First-principles data

methylated a-SiO₂ slab modeling SiOCH, bearing 2.8 Si-CH₃ groups and 1.4 OH groups per nm², reaction O-H* + HfCp(OMe)3 → O-Hf(C5H5)(OMe)2* + MeOH (HfCp(OMe)3 = (cyclopentadienyl)trimethoxohafnium), in-plane cell area 1.45 nm², pressure of the gas 10 Pa
functional: transition-state theory on rev-vdW-DF2//r2SCAN+rVV10
remark: this method missed its lab check on sticking probabilities; one patch of a glass that a learned potential made; the slab may have a lower form
log10 of the net rate per site in s⁻¹ at 150 °C, ignoring competing reactions: 3.4
log10 of the net rate per site in s⁻¹ at 250 °C, ignoring competing reactions: 1.9
log10 of the net rate per site in s⁻¹ at 350 °C, ignoring competing reactions: 0.9
log10 of the net rate per site in s⁻¹ at 450 °C, ignoring competing reactions: 0.1